Experiment gives Cl2Cr (orthorhombic, Pnnm) a formation enthalpy of -395.4 kJ/mol (298 K).
Task: estimate the r2SCAN+rVV10 result for Cl2Cr in P21/c.
Answer: formation enthalpy -1.44 eV/atom

Q: What does r²SCAN give for Ge3Nb5 in I4/mcm?
A: The total magnetic moment per atom is 0.00 μB/atom.

Q: What does r²SCAN give for Ca2ClCuO2 in R-3m?
A: The density is 3.24 g/cm3, the ΔE vs. competing phases is 2 meV per atom and the E_coh is 4.94 eV/atom.

Task: estimate the r2SCAN+rVV10 result for BrF3Th in Pnma.
Answer: formation enthalpy -3.83 eV/atom